Calculated properties

HSE06 hybrid DFT gives trigonal LiZnCrF6 (space group P-31c) a max abs(m) in Cr atomic spheres of 2.44 μ_B.
r2SCAN+rVV10 predicts that monoclinic BaAgSn2Se6 (space group C2/c) has a principal EFG component V_zz at the Ag site of -2.76 ×10²¹ V/m², a silver electric field gradient (EFG) asymmetry parameter of 0.01, a principal EFG component V_zz at the Ba site of -5.42 ×10²¹ V/m², a barium electric field gradient (EFG) asymmetry parameter of 0.82, a Ba quadrupolar coupling constant C_Q (absolute value) of 30.9 MHz and a highest nuclear quadrupole resonance frequency of barium of 17.1 MHz.
r2SCAN shifted to the HSE06 gap gives Na2HfSe2S (space group C2/m) a theoretical absorption threshold measured from the band-gap energy of 0.44 eV, a direct absorption edge (α = 10 μm⁻¹) of 3.05 eV, an α at 589 nm (direct transitions only) of 0.00 per μm and an ideal solar cell efficiency η (thickness L = 0.5 μm, direct absorption) of 5.0 %.
r2SCAN meta-GGA predicts that monoclinic Ca4Ga2Sn5 (space group P2/m) has a principal EFG component V_zz at the Ga site of -4.59 ×10²¹ V/m², a gallium electric field gradient (EFG) asymmetry parameter of 0.35, a Ga quadrupolar coupling constant C_Q (absolute value) of 19.0 MHz and a highest nuclear quadrupole resonance frequency of gallium of 9.67 MHz.